Calculated properties

1. Hf2BiKO6 [Amm2]: PET-OMat-S (machine-learned potential) cell volume per atom 14 Å^3/atom
2. Zn2NiMnTe4 [Pmm2], +2% biaxial strain in the (001) plane: PET-OMat-S (machine-learned potential) cell volume per atom 28 Å^3/atom
3. SnTaSe4 [P2/m], +3% uniaxial strain along [001]: PBE+D3(BJ) lattice constant a 5.830 Å, cell parameter along the b axis 3.611 Å, unit cell dimension c 6.976 Å, volumetric mass density 6.963 g/cm^3, mean distance to the closest neighbouring atom 2.627 Å, shortest Se–neighbor distance in the first coordination shell 2.596 Å
4. ZrNiLiO4 [Pmc21]: PBE+U cell volume per atom 11 Å^3/atom